Calculated properties

Calculations on CaZn2P2 (space group P-3m1) with r2SCAN+rVV10 yield a theoretical VBM–CBM gap of 1.08 eV.
Calculations on TiLiON (space group Pmmn) with r2SCAN+rVV10 yield a formation energy per atom of -2.29 eV atom⁻¹.
Calculations on LaB2N3 (space group C222_1) with r2SCAN+rVV10 yield a cell volume per atom of 11.2 Å³ per atom.
With vdW-DF3-opt2, we obtain for Cs2F (space group P-3m1) a ρ_calc of 3.42 g/cm3 and an electronic DOS g(EF) of 0.436 per eV per atom.
Calculations on lithium hexafluoroplumbate(IV) (space group P-31m) with r2SCAN+rVV10 yield a ρ_calc of 5.60 g/cm3, a ΔE vs. competing phases of -80 meV atom⁻¹ and a crystal binding energy relative to isolated atoms of 3.94 eV atom⁻¹.
With r2SCAN+rVV10, against HSE06's band edges, we obtain for Te vacancy in CuAlTe2 (space group I-42d) a donor transition level below the conduction band minimum of 2.18 eV, an acceptor level above the VBM of 1.06 eV and a trap depth of the deepest defect level, relative to the nearest band edge of 1.06 eV.
With r²SCAN, we obtain for V2Si2O9 (space group Cm) a cell volume per atom of 18.7 Å³ per atom.
With r2SCAN+D4, we obtain for AgSb2Te4 (space group R3m) a cell volume per atom of 29.5 Å³ per atom.
With r2SCAN+rVV10, we obtain for Cd6PdCs2 (space group C2/m) a ρ_calc of 5.28 g/cm3, a crystal binding energy relative to isolated atoms of 1.65 eV atom⁻¹ and an electronic DOS g(EF) of 0.486 per eV per atom.
Calculations on Sc2CBr2 (space group R-3m) with r2SCAN+D4 yield an energy barrier for interlayer sliding of 0.72 meV/Å² and an energy barrier for interlayer sliding at the more resistant gap if two exist of 0.72 meV/Å².
Calculations on the (1 0 0) surface plane of rock-salt yttrium monoarsenide (space group Fm-3m) with GGA-PBE yield an E_surf of 0.66 J/m².
Calculations on Zr2Mg6H (space group P3m1) with r²SCAN (remark: the magnetic order is undecided) yield a max. atomic moment of 0.20 μ_B, a saturation magnetisation μ_0M_s of 0.00 T, an absolute DOS spin polarization at EF of 0.0 % and an energy advantage of parallel spin alignment over the best alternative arrangement of -1.4 meV per magnetic atom.
Calculations on VBa2NaO5 (space group Cc) with r²SCAN yield a ρ_calc of 4.73 g/cm3, a ΔE vs. competing phases of 32 meV atom⁻¹ and a crystal binding energy relative to isolated atoms of 5.46 eV atom⁻¹.
Calculations on Y-caesium tin iodide with the study of doping limits (r2SCAN+rVV10, against HSE06's band edges) yield a VBM-referenced Fermi energy at the hole-doping limit of -0.08 eV and an n-type doping limit below the CBM of 1.08 eV.
With r2SCAN+rVV10, we obtain for Ag2SiSe3 (space group Cmc21) a formation energy per atom of -0.29 eV atom⁻¹.
With PBE against the same mixture, we obtain for Cu8ScBa (space group R3m) (compare: mixture) an energy above the competing phase assemblage with the Perdew-Burke-Ernzerhof functional of 86 meV atom⁻¹.
With r2SCAN+rVV10, we obtain for Mg2PoTe (space group I-42d) a ρ_calc of 4.59 g/cm3, a ΔE vs. competing phases of 2 meV atom⁻¹ and a crystal binding energy relative to isolated atoms of 3.02 eV atom⁻¹.
With r2SCAN+rVV10, we obtain for ScTlF4 (space group C2/c) a formation energy per atom of -3.53 eV atom⁻¹.
Experiment gives Li2WO4 (R-3) an optical gap of 3.5 eV (indirect-transition Tauc fit, Kubelka-Munk Tauc plot). Calculations on Li2WO4 (space group I-42d) with PBE0 yield a theoretical VBM–CBM gap of 7.40 eV.
With r²SCAN, we obtain for V2IrInO8 (space group C2/m) a cell volume per atom of 12.9 Å³ per atom.
With r²SCAN, we obtain for an oxygen interstitial in potassium metazirconate (space group Cmcm) an interstitial oxygen binding energy of 0.06 eV, a lattice volume expansion due to a single oxygen interstitial of 9.4 Å³ and a change in total cell magnetisation on addition of one oxygen atom of 0.00 μ_B.
Calculations on double perovskite TaGdCa2O6 with r²SCAN (remark: the magnetic order is undecided) yield a net magnetization of 0.70 μB/atom.
Calculations on LaSb2 (space group I4/mmm) with r2SCAN+rVV10 yield a net magnetization of 0.00 μB/atom.
Calculations on the (1 0 1) surface plane of PtMgSi (space group Pnma) with RPBE yield a RPBE adsorption energy of H of -0.03 eV, a ΔE_CH3* (RPBE) of 0.56 eV and a RPBE adsorption energy difference ΔE_H − ΔE_CH3 of -0.59 eV.
Calculations on the (1 1 1) surface plane of Cu3Au-type PbPt3 with PET-MAD (on structures that it relaxed, not DFT) yield an energy barrier for dissociating gaseous H2S on the surface from a machine learning force field (MLFF), with structures optimised by the same model of 0.00 eV and an energy barrier for H2S(ads) dissociation from a machine learning force field (MLFF), with structures optimised by the same model of 0.03 eV.
Calculations on Cs6LaScAs4O16 (space group P2/m) with r²SCAN yield a net magnetization of 0.00 μB/atom.
Calculations on Cu3PaTe4 (space group P-43m) with r2SCAN+rVV10 yield a cell volume per atom of 28.1 Å³ per atom.
With PBEsol, we obtain for GaAs: GaAs with 2 N and 1 O added, and 1 As removed, in charge state +1, structure 00de9a an energy change from the start of -0.75 eV.
With r²SCAN, we obtain for the (100) surface of rock-salt LaS (space group Fm-3m) an E_surf of 0.64 J/m².
With DD-r2SCANH, we obtain for TiS2O7 (space group P3) a DD-r²SCANH Eg(min. direct) − Eg(fundamental) of 0.04 eV.
Calculations on CsMgF3 (space group R-3m) with r2SCAN+rVV10 yield a theoretical min. direct gap of 7.08 eV.
Calculations on AgPtH (space group P6_3mc) with r²SCAN yield a cell volume per atom of 12.2 Å³ per atom.